DFT results

| crystal | space group | case | theory | transition level above valence band (+1/0) [eV] | transition level below conduction band (+1/0) [eV] | transition level above valence band (0/-1) [eV] | transition level below conduction band (0/-1) [eV] | transition level above valence band (-1/-2) [eV] | transition level below conduction band (-1/-2) [eV] |
|---|---|---|---|---|---|---|---|---|---|
| Hf2N2S | Immm | S_{N} defect | HSE06 | 2.79 | 0.41 | 2.84 | 0.36 | 2.91 | 0.29 |